According to SOGGA, Zn₂HgCdTe₄ in P4̄2m, #111 has a volume of 30.6 Å³ per atom.

At the DFT-r2SCAN level, Sc3GaN4 in Pmmm (+1.6% biaxial strain in the (010) plane) shows a volume of 11.2 Å³ per atom.

According to DFT-PBEsol, Cd₆Se₃STe₂ in C2, #5 has a formation energy of -0.50 eV per atom.

At the DFT-PBEsol level, Pd₃Ni₃Ti₂ in C222, #21 (remark: doubtful: it relaxed to a cell whose proportions differ from the given one's by over 8%) shows a volume of 13.0 Å³ per atom.

At the DFT (LDA) level, HgZn5S3Se3 in P3m1 shows a volume of 21.0 Å³ per atom.

According to PBEsol+D3(BJ), MgCd5Te6 in Pm has an energy of mixing from MgTe and CdTe in the R3m structure of 1.473 meV/atom.

At the DFT-PBEsol level, NiPtIr₂ in I4̄m2, #119 (+0.75% biaxial strain in the (001) plane) shows a density of states within about 0.2 eV of the Fermi level of 1.172 states/eV per atom, a mean Fermi velocity of 3.388 10⁵ m/s, an energy relative to the unstrained cell of 2.392 meV/atom and a mean in-plane stress, positive in tension of 3.642 GPa.

At the DFT-HSE06 level, CuRuHf₂ in Fm3̄m, #225 (+0.8% uniaxial strain along [110]) shows a theoretical band gap of 0.00 eV.

According to PBEsol on HSE06 bands + SOC, WSSe in R3m, #160 (at 4 GPa) has an electron mobility at 300 K (mean over directions) of 893.5 cm²/(V s), an electron mobility at 300 K (in the basal plane) of 799.5 cm²/(V s), an electron mobility at 300 K (along c) of 1081 cm²/(V s), a hole mobility at 300 K (mean over directions) of 640.5 cm²/(V s), a hole mobility at 300 K (in the basal plane) of 798.5 cm²/(V s) and a hole mobility at 300 K (along c) of 324.3 cm²/(V s).

At the TM level, Be₄Te₃O in Amm2, #38 shows a reflectance at 589 nm of 24.64 %, a refractive index at 589 nm of 2.955, an extinction coefficient at 589 nm of 0.203, a refractive index at 193 nm of 1.977 and an extinction coefficient at 193 nm of 2.575.

At the PBEsol+D3(BJ) level, MgCa₃C₆ in Pm, #6 (remark: doubtful: it includes the strain energy of another functional's geometry) shows an energy of mixing from Mg2C3 and Ca2C3 in the Pnnm structure of 11.78 meV/atom.

At the EAM (force field) level, AlCuNi₂ in P4/mmm, #123 (remark: doubtful: it relaxed to a cell whose proportions differ from the given one's by over 8%) shows a shear modulus (Hill average) of 31.83 GPa, a Young's modulus (Hill average) of 82.06 GPa, an elastic constant C11 of 88.32 GPa, an elastic constant C12 of 59.78 GPa, an elastic constant C13 of 51.71 GPa and an elastic constant C33 of 81.83 GPa.